Calculated properties

According to PBEsol+D3(BJ), Sn2SSe2Te [P3m1] has a density of states within about 0.2 eV of the Fermi energy of 0.218 states/eV per atom. At the PBE+D3(BJ) level, ReMoS$_{2}$Te$_{2}$ [P3m1, no. 156] (+1.6% equibiaxial strain in (0001), other strain components zero) shows a density of states within about 0.2 eV of the Fermi energy of 0.478 states/eV per atom, an E(ε) − E(0) of 5.381 meV per atom and a mean in-plane stress (negative in compression) of 2.673 GPa. At the optB86b-vdW level, SiC [P$\bar{6}$m2, no. 187] shows a density of states within about 0.2 eV of the Fermi energy of 0.289 states/eV per atom, a mean Fermi velocity ⟨v$_{F}$⟩ of 10.71 10⁵ m/s and an energy difference ΔE with respect to the Cm phase of 1035 meV per atom. According to DFT-r2SCAN, Cu$_{5}$Sn$_{3}$ intermetallic [P$\bar{6}$m2, no. 187] has a density of states within about 0.2 eV of the Fermi energy of 0.289 states/eV per atom. According to DFT-PBEsol, CdSnP$_{2}$ (cadmium tin phosphide) [R3m, no. 160] (uniaxial strain ε = +1.5% along [0001]) has a density of states within about 0.2 eV of the Fermi energy of 0.147 states/eV per atom, an E(ε) − E(0) of 1.510 meV per atom, a uniaxial stress σ (positive in tension) of 1.322 GPa and a mean Fermi velocity ⟨v$_{F}$⟩ of 3.493 10⁵ m/s. According to PBE+SOC, TiAl3-type TaPd$_{3}$ has a density of states within about 0.2 eV of the Fermi energy of 0.356 states/eV per atom and a mean Fermi velocity ⟨v$_{F}$⟩ of 5.270 10⁵ m/s. At the DFT-r2SCAN level, Ca3Pb [Pm-3m] (+2% biaxial strain in the (110) plane) (remark: doubtful: the average over energy may be far from the value at the Fermi level itself, and can even change the other way) shows a density of states within about 0.2 eV of the Fermi energy of 0.435 states/eV per atom and a mean Fermi velocity ⟨v$_{F}$⟩ of 1.429 10⁵ m/s. At the PBE+D3(BJ) level, TiMoSe3Te [P3m1] (on the lattice of WMoSe3Te) shows a density of states within about 0.2 eV of the Fermi energy of 0.359 states/eV per atom.